La2PdGa10, (101) surface slab, thickness ≈ 13 Å, indices referred to the ordered cell
functional: hybrid DFT (HSE06)
E_vac − E_F: 4.12 eV

Ta4SnC2P, (11-20) film, about 8 Å thick (on the ordered crystal's own axes), with Al for the outermost Sn
functional: DFT (r2SCAN)
E_vac − E_F: 4.14 eV

(111)-oriented NiCd3 surface in #221, 4.7 Å slab
functional: BLYP
E_vac − E_F: 3.46 eV

(100)-oriented PtAgCu2 surface in #139, 8.0 Å slab
functional: DFT (r2SCAN)
E_vac − E_F: 4.79 eV

(010)-oriented Hf3Rh2CuGaAl2 surface in #38, 18.5 Å slab
functional: HISS
E_vac − E_F: 4.11 eV

Co4ZnGa3 in R-3m, (11-20) surface, 10.0 Å film
functional: hybrid DFT (HSE06)
remark: doubtful: the cells may be in different spin or electronic states, so their differences needn't come from the stated change
E_vac − E_F: 4.63 eV

(110)-oriented MgNi2H3 surface in #64, 8.0 Å slab
functional: DFT (r2SCAN)
E_vac − E_F: 3.96 eV

(010)-oriented La2In surface in #62, 8.3 Å slab
functional: DFT (PBEsol)
E_vac − E_F: 3.29 eV

(101)-oriented BaY2O2 surface in #139, 7.7 Å slab
functional: DFT (PBEsol)
E_vac − E_F: 2.62 eV

(001)-oriented IrNi3B2 surface in #12, 12.0 Å slab
functional: r2SCAN+rVV10
E_vac − E_F: 4.70 eV

CaRuP, (100) film, about 12 Å thick (on the ordered crystal's own axes), with Mg for the outermost Ca
functional: DFT (PBEsol)
E_vac − E_F: 4.21 eV

(100)-oriented Nb5Bi surface in #65, 4.6 Å slab
functional: rMS-RPBEl
E_vac − E_F: 4.10 eV